Calculated properties

DFT (r2SCAN) run on an extra Li atom in amorphous Ti38B25N37, relaxed from the largest voids, mean over sites (remark: a learned potential made the glass) finished: atoms-in-molecules (AIM) charge on Li in its relaxed site = 0.87 e, VB(Li), relaxed site = 2.9 Å^3, atomic magnetic moment of Li at a local energy minimum = 0 μ_B, nearest-neighbor distance of Li in the relaxed structure = 1.99 Å
DFT (r2SCAN) run on ZrC (Fm-3m), Li migration by the interstitial mechanism finished: QB(Li, TS) from Bader charge analysis = 0.78 e, m_Li at the TS = 0 μ_B, V_rel (saddle point) = 10.5 Å^3, shortest Li-C interatomic distance at the saddle point = 1.82 Å, shortest Li-Zr interatomic distance at the saddle point = 2.04 Å
DFT (r2SCAN) run on wurtzite GaN (P63mc), Li on Ga's site next to interstitial F, charge -1, atom: Li with 1 F at 1.75 Å, 3 N at 1.95 to 2.03 Å and 3 Ga at 2.66 to 2.72 Å, part of the defect finished: ground-state Bader charge of Li = 0.83 e
DFT (r2SCAN) run on HfB2 (P6/mmm), interstitial Li finished: partial charge on lithium from Bader analysis = 0.75 e, μ(Li) = 0 μ_B, V_rel = 9.5 Å^3, nearest Li–B separation = 1.87 Å, nearest Li–Hf separation = 2.02 Å
DFT (r2SCAN) run on monoclinic hafnium oxide (No. 14), strontium dopant on a hafnium site complexed with interstitial lithium, charge -1, atom: Li with 5 O at 1.84 to 2.12 Å and 2 Hf at 2.43 to 2.56 Å, part of the defect finished: ground-state Bader charge of Li = 0.82 e
DFT (r2SCAN) run on β-Ga2O3 (C2/m), N on O's site next to interstitial Li, charge 0, on the O site with 4 Ga at 1.87 to 2.07 Å, atom: Li with 4 O at 1.77 to 2.13 Å and 2 Ga at 2.30 to 2.34 Å, part of the defect finished: ground-state Bader charge of Li = 0.82 e